DFT results

Calculations on tetragonal Mn5ZnGa4 (#123) (pair: Ga Zn) with PET-OMATPES, in a cluster expansion on structures that the potential relaxed and DFT didn't (remark: not scaled to DFT) yield a proportion of anti-site defects at 1000 K (MLIP-based CE, DFT-scaled) of 80 % and a DFT-scaled ordering energy (ML potential cluster expansion) of -5 meV per atom.